Calculated properties

compound  symmetry  case  theory  remark  result  measured
PbSi<sub>3</sub>Ge<sub>4</sub>  #156  -4.5% biaxial strain parallel to (0001), zero out-of-plane strain  revPBE  -  density of states within about 0.4 eV of the Fermi energy 0.186 states/eV per atom  -
NiCd<sub>3</sub>S<sub>4</sub>  #38  -  PBE  -  net magnetization 0.25 μ_B/atom  -
K<sub>2</sub>ClBr  #123  P = 3 GPa  SCAN  -  volume per atom 29.1 A^3/atom  -
NiCoGeSi  #31  under biaxial strain of -1.2% in the (001) plane  PBE  -  computed energy band gap 0.00 eV  -
CuAu-ordered Ga2AsP  P-4m2  -  PBE+D3(BJ)  -  orientationally averaged effective hole mass (harmonic average) 0.135 m_0  -
4H-elemental silicon  -  -  B3LYP  -  computed E<sub>g</sub>^dir 2.492 eV  Si (Fd-3m): smallest direct gap 3.4 eV (298 K, at Γ)
Al<sub>2</sub>LuLaO<sub>6</sub>  #121  -  PBE  -  orientationally averaged effective hole mass (harmonic average) 1.055 m_0  -
4H-zinc monosulfide  -  +1.5% biaxial strain parallel to (0001), zero out-of-plane strain  LDA  doubtful  total energy per atom referenced to zero strain 4.724 meV/atom  -
MnP<sub>2</sub>O<sub>7</sub>  #4  -  PBE+U  -  a-axis lattice constant 4.774 angstrom; b-axis length 7.886 angstrom; unit-cell parameter c 6.889 angstrom; lattice parameter β (conventional cell) 105.8 °  -
Hg<sub>5</sub>S<sub>2</sub>Se<sub>2</sub>Te  #21  -  PBEsol  -  E − E(Imm2 order, 29% unlike pairs) -0.092 meV/atom  -
Fe<sub>5</sub>SrP<sub>3</sub>  #63  -  PBE  -  a-axis lattice constant 3.765 angstrom; b-axis length 12.06 angstrom; unit-cell parameter c 10.87 angstrom  -
Mo2SSe3  P-6m2  -  LDA  -  formation energy per atom -0.81 eV per atom  -
NbW<sub>2</sub>TiO<sub>8</sub>  #47  +2% [010] uniaxial strain  PBE  -  volume per atom 11.5 A^3/atom  -
GePb<sub>2</sub>C<sub>2</sub>Sn  #156  -  LDA  -  volume per atom 20.5 A^3/atom  -
NiPSe<sub>3</sub> (nickel phosphorus triselenide)  #146  under biaxial strain of -0.75% in the (0001) plane  LDA  -  computed E<sub>g</sub>^dir 0.384 eV  unstrained NiPSe3 (C2/m): optical gap 1.2 eV
Al<sub>2</sub>GaSb<sub>3</sub>  #156  -  PET-OMAD-S+D3(BJ) (machine-learned potential)  -  lowest q = 0 optical phonon frequency ν<sub>opt</sub> (minus sign if imaginary) 41.83 1/cm  -
Na3LiCl4  P-43m  -  MACE-MPA-0 (machine-learned potential)  -  volume per atom 28.4 A^3/atom  -
Al<sub>3</sub>Ga<sub>4</sub>NAs<sub>6</sub>  #160  P = 1.5 GPa  PBEsol  -  volume per atom 20.7 A^3/atom  -
K2PtCl4 (potassium tetrachloroplatinate)  P4/mmm  -  r2SCAN+rVV10  -  computed E<sub>g</sub>^dir 2.118 eV  -
Hg<sub>5</sub>Ca  #191  -  PBEsol  -  D<sub>calc</sub> 11.40 g/cm3; average distance from each atom to its closest neighbor 3.037 angstrom; a-axis lattice constant 5.768 angstrom; unit-cell parameter c 5.273 angstrom; avg. 1NN shell distance (Hg site) 3.040 angstrom  -
Ni<sub>6</sub>FeMn  #123  +2% [001] uniaxial strain  SevenNet-0 (machine-learned potential)  -  total energy per atom referenced to zero strain 1.670 meV/atom; axial stress under uniaxial loading (tensile positive) 2.484 GPa  -
PtSnS<sub>2</sub>Se<sub>2</sub>  #6  -  MACE-MPA-0+D3(BJ) (machine-learned potential)  -  VRH shear modulus G 22.00 GPa; VRH Young's modulus 55.99 GPa  -
ReMoW<sub>2</sub>S<sub>8</sub>  #187  -  GFN1-xTB (tight binding)  doubtful: it relaxed to a cell whose proportions differ from the given one's by over 8%  density of states within about 0.4 eV of the Fermi energy 0.222 states/eV per atom  -
CuAg<sub>3</sub>I<sub>4</sub>  #215  under biaxial strain of +0.8% in the (110) plane  PBE  -  computed energy band gap 1.08 eV  -
VTiSi<sub>4</sub>  #22  -  LDA  -  volume per atom 12.9 A^3/atom  -
D022 vanadium trialuminide  -  -  MACE-MPA-0 (machine-learned potential)  -  VRH shear modulus G 80.29 GPa; VRH Young's modulus 197.4 GPa; stiffness matrix element C11 177.7 GPa; stiffness matrix element C12 124.7 GPa; stiffness matrix element C13 55.52 GPa; stiffness matrix element C33 267.7 GPa  -
MgZn2O3  Cm  +1.2% biaxial strain in the (100) plane  rigid-ion Morse (force field)  -  volume per atom 11.9 A^3/atom  -
L10 GaTi  -  -  LDA  -  lowest q = 0 optical phonon frequency ν<sub>opt</sub> (minus sign if imaginary) 201.6 1/cm  -
WInO<sub>3</sub>  #221  +1.5% [001] uniaxial strain  PBEsol  doubtful  density of states within about 0.2 eV of the Fermi energy 0.242 states/eV per atom  -
GeSi<sub>5</sub>N<sub>8</sub>  #6  under biaxial strain of +1.5% in the (001) plane  PBE  -  volume per atom 11.2 A^3/atom  -
LiMgPO4  Pnma  on the lattice of LiMnPO4  HSEsol  -  computed E<sub>g</sub>^dir 7.002 eV  -
Al<sub>4</sub>SbPAs<sub>2</sub>  #6  -0.75% [001] uniaxial strain  HSE06@PBE  -  computed energy band gap 1.27 eV  -